PBE+D3(BJ) gives TiSnS4 (space group P2/m) (at 4 GPa) an electronic density of states near the Fermi level (within about 0.2 eV) of 0.160 states/eV per atom.
DFT (LDA) gives monoclinic Zr<sub>5</sub>Nb<sub>3</sub> intermetallic (space group Pm, No. 6) an electronic density of states near the Fermi level (within about 0.2 eV) of 1.280 states/eV per atom.
DFT-PBE gives cubic V<sub>4</sub>P (vanadium phosphide) (space group Pm-3m, No. 221) (remark: doubtful) an electronic density of states near the Fermi level (within about 0.2 eV) of 1.608 states/eV per atom.
r²SCAN+D3(BJ) predicts that trigonal TlGaAlSb<sub>3</sub> (thallium gallium aluminum antimonide) (space group P3m1, No. 156) (remark: doubtful) has an electronic density of states near the Fermi level (within about 0.2 eV) of 0.018 states/eV per atom.